## Ru monomer at a triangular-microfacet B step of Ru(0001) with every third edge atom replaced by In
transition-state theory on RPBE with PBEsol's prefactor results
remark: the same calculation in r2SCAN+rVV10 missed its lab check on barriers; the adatom is metastable, as it's lower once it enters or rearranges the surface; functionals disagree on its spin; the added element's arrangement is assumed; the prefactor is assumed, and may be tenfold off
exchange-mediated step-descent rate per path, 25 °C: 6e+07 s⁻¹
exchange-mediated step-descent rate per path, 100 °C: 5.4e+08 s⁻¹
exchange-mediated step-descent rate per path, 250 °C: 6.7e+09 s⁻¹
exchange-mediated step-descent rate per path, 400 °C: 2.7e+10 s⁻¹

## SiF2CH3* → CH3* + SiF2* on Ir(111)
optB88-vdW//rev-vdW-DF2 results
remark: the same calculation in rev-vdW-DF2 missed its lab check
activation energy (E_a) relative to the adsorbed reactant state: 0.52 eV

## wz-ZnO with Mg on 50% of all cation sites, added plane by plane to adjacent (0001) layers, Zn24Mg24O48 supercell, cell relaxed to zero stress, no domain walls
DFT (LDA) results
remark: the same calculation in r2SCAN+rVV10 missed its lab check
piezoelectric coefficient d33: 17.6 pm/V
piezoelectric coefficient d31: -7.6 pm/V
piezoelectric coefficient d15: -10.7 pm/V
substrate-clamped piezoelectric response d33,f along c: 8.62 pm/V

## elementary step CCCCC* → CCC* + C2* on CoSi(100) with mixed Co/Si termination
rev-vdW-DF2 results
remark: this method missed its lab check
activation energy (E_a) relative to the adsorbed reactant state: 1.01 eV

## hydrogenated amorphous silicon, with 10% H (modelled as H12Si108), one NH3 molecule, at one cell's lowest site, centred 2.37 Å from the nearest atom of the undisturbed glass, closest contact N to Si 2.13 Å
r2SCAN+rVV10 results
remark: not checked against measurements; a learned potential made the glass
dissolution energy (referenced to the free gas, negative if favorable): -0.15 eV
change in zero-point energy on dissolution: 0.10 eV

## gallium(III) nitride (P63mc, No. 186), WZ, isotropic in-plane tensile strain in (10-10), out-of-plane σ_zz = 0
DFT (r2SCAN) results
remark: past the first instability in r2SCAN
strain along the plane normal under 14% biaxial strain: -6.4 %
strain along the plane normal under 16% biaxial strain: -7.2 %
strain along the plane normal under 18% biaxial strain: -7.7 %
strain along the plane normal under 20% biaxial strain: -8.5 %

## gas-phase reaction SiH3Cl → SiH2 + HCl
r2SCAN-D4//PBE0-D3(BJ) results
ΔH_298K for the reaction: 332.5 kJ/mol

## In-Ga-Zn oxide (amorphous, 1:4:1 metal atomic ratio), O atom (bonded to 2 In and 2 Ga; 3.78 Å from the defect) at an O vacancy (charge 0; the missing O was bonded to 1 In and 2 Ga; nearest metals Ga at 1.3 Å, Ga at 1.6 Å, In at 2.2 Å, In at 3.4 Å and Ga at 3.4 Å)
DFT (r2SCAN) results
remark: not checked against measurements; a learned potential made the glass; with the core hole its sign may differ
initial-state O 1s binding energy relative to the average for oxygen in the defect-free film: 0.23 eV
initial-state oxygen 1s core-electron binding energy minus that of the same atom without the defect: -0.12 eV

## hydroxylated m-HfO2(-111) with terminal and bridging OH coverages of 2.3 and 2.3 nm⁻², surface Hf atom (bonded to 6 O, and to I of the adsorbate; 1.6 Å below the adsorbate-free surface's top heavy atom) beside intact adsorbed EtI, adsorbed at an areal density of 0.76/nm²
r2SCAN on r2SCAN+rVV10 geometries results
ground-state Bader charge of Hf: 2.63 e
net Bader charge of the core-ionized hafnium atom, core-hole charge included: 2.73 e

## hafnium orthosilicate (I41/amd, No. 141), C_Si
r2SCAN with HSE06 band edges results
remark: the host's gap may be too narrow
ε(−2/0) − E_v: 5.43 eV
E_c − ε(−2/0): 1.81 eV

## unsupported (011) nanosheet comprising 8 cationic layers of orthorhombic Pca21-ZrO2, polar axis [001], 1 × (O → NH) per side per 38 Å², surfaces named by the polarization before relaxation
PBEsol on r2SCAN+rVV10 geometries results
remark: not checked against measurements; the film left that phase as it relaxed, and what it became depends on the search; sensitive to the arrangement of H
vacuum level step across the film (positive-polarization side minus negative-polarization side): 0.00 eV

## Hg7Rb2 (P-3m1, No. 164), geometry optimized at the r²SCAN level
DFT (PBEsol) results
Sharvin conductance per unit area through the (0001) plane: 0.264 ×10¹⁵ S/m²
Sharvin conductance per unit area through the (10-10) plane: 0.267 ×10¹⁵ S/m²
Sharvin conductance per unit area through the (11-20) plane: 0.272 ×10¹⁵ S/m²
Sharvin conductance per unit area through the (10-11) plane: 0.278 ×10¹⁵ S/m²

## abstraction of one CH3CH(CH2)CH3 ligand from Al(CH3CH(CH2)CH3)3Br* by ScBr2* to yield Al(CH3CH(CH2)CH3)2Br* and Sc(CH3CH(CH2)CH3)Br2* on Al/Sc-terminated Al3Sc(111)
harmonic transition-state theory on optB88-vdW//rev-vdW-DF2 results
remark: the same calculation in rev-vdW-DF2 missed its lab check on barriers; the saddle is only one stage's, and another may be higher; DFT didn't follow the whole path
log₁₀(k_1/s⁻¹), forward step, per site with θ = 1 for each adsorbed reactant, T = 200 °C: 7.1
log₁₀(k_1/s⁻¹), forward step, per site with θ = 1 for each adsorbed reactant, T = 300 °C: 8.2
log₁₀(k_1/s⁻¹), forward step, per site with θ = 1 for each adsorbed reactant, T = 400 °C: 9.0
log10 of the backward rate constant in site⁻¹ s⁻¹ at 300 °C and unit coverages: 1.7

## wurtzite AlN with Ca on 16.7% of the cation sites and Zr on 16.7% of the cation sites, (0001) film at -1% biaxial strain, one quasi-random Al32Ca8Zr8N48 cell
r2SCAN+rVV10 results
remark: this method missed its lab check
high-frequency relative permittivity ε_∞ perpendicular to c: 5.11
high-frequency relative permittivity ε_∞ along c: 5.26

## Si_Al at the Σ3 (112)[1-10] STGB in CsCl-type IrAl, area per solute atom of 0.88 nm²
RPBE results
remark: not checked against measurements
Rice-Wang ΔW_sep per solute, most favorable free-surface site on either side of the fracture (< 0 embrittling): -0.86 eV

## gas-phase reaction AlFI2 → AlI2 + F
a collision-limit estimate on CCSD(T)//PBE0-D3(BJ) with Lindemann falloff results
remark: not checked against measurements
log k upper limit (base 10, k in s⁻¹) at 300 °C and 100 Pa N2: -42.6